Calculated properties

Q: What does HSE06 hybrid DFT give for Te-doped t-Hf<sub>0.5</sub>Zr<sub>0.5</sub>O<sub>2</sub> (P42/nmc, 3.12% Te on cation sites) (stress-free, Zr<sub>16</sub>Hf<sub>15</sub>TeO<sub>64</sub> SQS supercell, one configuration) (remark: not checked against measurements; the tetragonal cell is distorted, and is tetragonal only on average)?
A: The calculated band gap (counting any defect levels) is 4.88 eV.

Q: What does HSE06 on r²SCAN+rVV10 geometries give for Ta dopant on the Al sublattice at the (10-10)-plane 180° domain wall in wurtzite AlN (IDB* boundary (zigzag), defect carrying charge +2, sheet density of one defect per 185 Å², wall translated with a flat profile) (remark: not checked against measurements; uncorrected for its images' field, which can attract the wall)?
A: The energy barrier for the domain wall to step through the defect in the easier direction is 5.055 eV, the barrier to the wall stepping through the defect in the less favourable direction is 5.227 eV, the overall migration barrier of the domain wall past the defect in the easier direction is 6.061 eV and the maximum cumulative energy rise as the domain wall passes the defect, harder direction is 6.061 eV.

Task: estimate the RPBE ΔSCF on r²SCAN+rVV10 geometries result for a Cl atom (bonded to Nb, and to Ru of the surface; one of 4 alike) of intact adsorbed NbCl5 on bare RuAl(110) (coverage 1.00 per nm²) (remark: its lab check passed, but had no case like this; at best metastable, as a reacted form is lower).
Answer: Cl 2p3/2 BE (vs. E<sub>F</sub>, one-point calibration to experiment) 198.60 eV

Task: estimate the HSE06 ΔSCF on r²SCAN+rVV10 geometries result for a surface Hf atom (bonded to 6 O, and to O of the adsorbate; 1.8 Å below the adsorbate-free surface's top heavy atom; one of 2 alike) beside reacted CF3COOH (split into C2F3O2 (on Hf) and H (on O)) on hydroxylated monoclinic HfO<sub>2</sub>(-111) surface (2.3 terminal OH/nm², 2.3 bridging OH/nm²) (θ = 0.76 nm⁻²) (remark: its lab check passed, but had no case like this; other products may be lower; less sure for a transition metal in a compound).
Answer: Hf 4f7/2 core-level shift with respect to the substrate line 0.17 eV

Q: What does r2SCAN meta-GGA give for tetragonal (P42/nmc) ZrO2 with Ge on 12.5% of the cation sites, with the dopants filling adjacent cation planes in turn, normal to the polar phase's b axis (stress-free, Zr28Ge4O64 cell) (remark: the same calculation in r2SCAN+rVV10 missed its lab check)?
A: The direction-averaged clamped-strain static permittivity is 32.3, the ε<sub>min</sub>^S (static, smallest principal value) is 20.8, the intermediate principal low-frequency dielectric constant at constant strain, ionic plus electronic is 37.5 and the greatest principal value of the static relative permittivity tensor at zero strain change is 38.5.

Q: What does ωB97M-V/SMD//B3LYP-D4 give for the intermediate in the aqueous cleavage of the Si-O bond of Si(OH)3-OH by acid hydrolysis with H3O⁺ (3 further explicit waters, etchant at 1 mol/L, associative path; at this point: adduct)?
A: The Wiberg bond index of the Si–O bond to the leaving group is 0.42, the IAO partial charge of the central Si is 1.90 e and the net atomic charge of the leaving O from IAO population analysis is -0.69 e.

Task: estimate the DFT (PBEsol) result for the Al adatom on Al-terminated D023 Al3Zr(101) (bulk-terminated, minimum-surface-energy termination) (remark: the same calculation in r2SCAN missed its lab check on pure metals' adatoms).
Answer: diffusion barrier E<sub>m</sub> along [010] 0.24 eV, Q<sub>∥</sub> (E<sub>f</sub> + E<sub>m</sub>) for diffusion parallel to [010], stoichiometric crystal at 300 °C 0.81 eV, E<sub>m⊥</sub>, migration barrier perpendicular to the [010] direction 0.66 eV and effective diffusion barrier across [010], formation energy plus migration barrier, stoichiometric crystal at 300 °C 1.23 eV

Task: estimate the HSE06 (relaxed in HSE06) result for H_i in amorphous InGaZnO<sub>4</sub> with a low mass density of 5.24 g/cm³ (site-averaged) (remark: a learned potential made the glass; not checked against measurements).
Answer: lowest single-hop oxygen-to-oxygen proton migration barrier, charge +1 0.73 eV

Task: estimate the rev-vdW-DF2 result for solid Cu(C11H19O2)(C8H18Si2) (C11H19O2 has SMILES CC(C)CC(=O)C=C([O-])C(C)(C)C, C8H18Si2 has SMILES C[Si](C)(C)C#C[Si](C)(C)C) (molecular solid crystallizing in P21/c, primitive cell containing 4 formula units) (remark: this method missed its lab check on differences between like compounds; this functional's sublimation energies depend on the pseudopotentials).
Answer: static-lattice sublimation energy 143.8 kJ/mol, solid-to-gas enthalpy change at 298 K 139.9 kJ/mol, cohesive energy of the crystal relative to unrelaxed molecules 152.0 kJ/mol and ΔE<sub>relax</sub> (isolated molecule, crystal geometry → optimized geometry) -8.2 kJ/mol

Task: estimate the B2GP-PLYP-D3(BJ)//ωB97X-D3(BJ) result for gaseous RuO(OH)2 (name: dihydroxooxoruthenium) (remark: not checked against measurements; a ground state's spin is unsure; spin-contaminated).
Answer: vertical IE 10.09 eV and AIE 9.36 eV

Task: estimate the ωB97M-V//ωB97X-D3(BJ) result for the gas-phase ion-pair formation e⁻ + Si(OMe)3(OtBu) → Si(OMe)2(OtBu)⁺ + OCH3⁻ + e⁻ (remark: not checked against measurements).
Answer: thermochemical threshold at 0 K 9.60 eV

Q: What does LAK on r²SCAN geometries give for an H on metal at an O vacancy holding two H (charge 0) in amorphous Ga-Zn oxide (Ga:Zn = 5:1) (remark: such values missed their lab check, which had only other elements; a learned potential made the glass)?
A: The ²H nuclear quadrupole coupling constant C_Q (mean absolute value, 4 sites) is 0.083 MHz, the lowest absolute value of C_Q(²H) across 4 sites is 0.071 MHz, the largest absolute ²H quadrupole coupling constant C_Q among 4 sites is 0.094 MHz and the spread (1 s.d.) in the absolute value of the nuclear quadrupole coupling constant C_Q of ²H among 4 sites is 0.012 MHz.